## Fe2BSb (P21)
RPBE results
near-Fermi-level density of states (DOS, window half-width ≈ 0.2 eV): 0.638 states/eV per atom
electron spin polarization in an energy window around EF: -40.12 %
max. atomic spin moment ms: 2.288 μ_B

## InAu2Ag (F-43m), using the AgCu2In cell parameters
r2SCAN meta-GGA results
near-Fermi-level density of states (DOS, window half-width ≈ 0.2 eV): 0.220 states/eV per atom
average electron speed at the Fermi level: 15.39 10⁵ m/s

## TiSeTe, two-dimensional structure
DFT (PBE) results
near-Fermi-level density of states (DOS, window half-width ≈ 0.2 eV): 0.428 states/eV per atom

## NbRuN2 (Pmm2)
DFT (PBE) results
near-Fermi-level density of states (DOS, window half-width ≈ 0.2 eV): 0.497 states/eV per atom
average electron speed at the Fermi level: 3.478 10⁵ m/s

## CoMnLi2As2 (P-4m2), under uniaxial strain of -1.6% in the [100] direction
DFT (PBE) results
remark: doubtful
near-Fermi-level density of states (DOS, window half-width ≈ 0.2 eV): 0.618 states/eV per atom
electron spin polarization in an energy window around EF: -5.71 %
max. atomic spin moment ms: 2.505 μ_B
strain energy: 1.097 meV per atom
uniaxial tensile stress (negative in compression): -1.208 GPa

## platinum digermanide (Pnnm)
DFT-LDA results
near-Fermi-level density of states (DOS, window half-width ≈ 0.2 eV): 0.374 states/eV per atom

## SnTaS3Se, two-dimensional structure, +4% in-plane biaxial strain
DFT-LDA results
near-Fermi-level density of states (DOS, window half-width ≈ 0.2 eV): 0.334 states/eV per atom

## ZrWC (P3m1), -0.75% biaxial strain in the (11-20) plane
DFT (PBEsol) results
near-Fermi-level density of states (DOS, window half-width ≈ 0.2 eV): 0.566 states/eV per atom
average electron speed at the Fermi level: 2.149 10⁵ m/s